{"formula": "SiGe3O8", "sg": "P3", "xc": "r2SCANh", "remark": "doubtful: it includes the strain energy of another functional's geometry", "energy of mixing from SiO2 and GeO2 in the P6322 structure [meV/atom]": 5.407}